DFT results

rocksaline MgMoN2 (-0.8% uniaxial strain along [11-20]) was studied in r2SCAN, where its calculated bandgap energy equals 0.91 eV.
Within MS-PBEl, MoNb2V in #216 is found to have an electronic density of states near the Fermi level (within about 0.2 eV) of 1.161 states/eV per atom and a Fermi velocity averaged over the Fermi surface of 4.949 10⁵ m/s.